Formula, Space group, Method, Cell volume per atom [Å3/atom]
In₄Al₂NSbAs₄, Pm, r2SCAN, 25.0